First-principles data

monoclinic InAu2 in C2/m, no. 12 was studied in r2SCAN-L, where its density of states within about 0.2 eV of the Fermi energy equals 0.285 states/eV per atom.
Within PBEsol+SOC, cubic LiNi2Mn in Fm-3m, no. 225 (on the lattice of MnPd2Li) is found to have a density of states within about 0.2 eV of the Fermi energy of 0.511 states/eV per atom, a largest local magnetic moment (spin contribution) of 3.543 Bohr magnetons and a maximum absolute m_orb over all atomic sites of 0.034 Bohr magnetons.
Within DFT-PBEsol, monoclinic HgSn2CdSe4 in P2/m, no. 10 (on the lattice of MgSn2HgSe4) is found to have a density of states within about 0.2 eV of the Fermi energy of 0.274 states/eV per atom.
Within r2SCAN+D3(BJ), 3R-tantalum carbosulfide (+3% biaxial strain in the (0001) plane, other dimensions held) is found to have a density of states within about 0.2 eV of the Fermi energy of 0.274 states/eV per atom, an E_strained − E_unstrained of 30.99 meV per atom and a mean in-plane normal stress in the tension-positive convention of 9.960 GPa.
monoclinic Zn2Ag3CuSr4 in Cm, no. 8 was studied in SG4, where its density of states within about 0.2 eV of the Fermi energy equals 0.516 states/eV per atom.
tetragonal BiNi3 in I4/mmm, no. 139 was studied in DFT-HSE06 (remark: doubtful: it relaxed to a cell whose proportions differ from the given one's by over 8%), where its density of states within about 0.2 eV of the Fermi energy equals 0.506 states/eV per atom and its avg. Fermi velocity vF equals 6.692 10⁵ m/s.
Co2AgGe4 in R-3m was studied in DFT-r2SCAN, where its density of states within about 0.2 eV of the Fermi energy equals 0.422 states/eV per atom, its modulus of rigidity (Hill average) equals 42.49 GPa, its Young's modulus (Voigt–Reuss–Hill average) equals 113.4 GPa, its elastic stiffness c11 equals 175.5 GPa, its elastic stiffness c12 equals 94.42 GPa and its elastic stiffness c13 equals 64.36 GPa.
Within DFT-PBEsol, tetragonal BiZn2I in P4/mmm, no. 123 is found to have a density of states within about 0.2 eV of the Fermi energy of 0.326 states/eV per atom, an avg. Fermi velocity vF of 8.929 10⁵ m/s, an elastic stiffness c11 of 46.71 GPa, an elastic stiffness c12 of 73.62 GPa, an elastic stiffness c13 of 21.52 GPa and an elastic stiffness c33 of 102.3 GPa.
orthorhombic FeRe in Pmma, no. 51 was studied in DFT-r2SCAN, where its density of states within about 0.2 eV of the Fermi energy equals 0.935 states/eV per atom and its avg. Fermi velocity vF equals 3.877 10⁵ m/s.
tetragonal Ni4Co3 in I4/mmm, no. 139 (at 2 GPa) was studied in DFT-PBEsol, where its density of states within about 0.2 eV of the Fermi energy equals 1.077 states/eV per atom, its DOS spin polarization near EF equals -71.58 % and its largest local magnetic moment (spin contribution) equals 1.648 Bohr magnetons.
Within rVV10, Bi2Te3-type In2Te3 in R-3m (at 0.5 GPa) is found to have a density of states within about 0.2 eV of the Fermi energy of 0.308 states/eV per atom.
Within r2SCAN+D3(BJ)-ATM, orthorhombic AlCu3Pt in Imm2, no. 44 is found to have a density of states within about 0.2 eV of the Fermi energy of 0.296 states/eV per atom.
trigonal InNi2CoSb in P3m1, no. 156 was studied in mBEEF, where its density of states within about 0.2 eV of the Fermi energy equals 0.693 states/eV per atom.
Within DFT-r2SCAN, orthorhombic MnPt4Fe5 in Pmmm, no. 47 is found to have a density of states within about 0.2 eV of the Fermi energy of 0.566 states/eV per atom, a DOS spin polarization near EF of -45.25 % and a largest local magnetic moment (spin contribution) of 3.526 Bohr magnetons.
Within vdW-DF2, tetragonal Sn2InPd4Sb in I4/mmm, no. 139 (on the lattice of Au4InSn2Sb) (remark: doubtful) is found to have a density of states within about 0.2 eV of the Fermi energy of 0.622 states/eV per atom.
Hf3Zr3RuBi2 in P-62m was studied in DFT-HSE06, where its density of states within about 0.2 eV of the Fermi energy equals 0.552 states/eV per atom.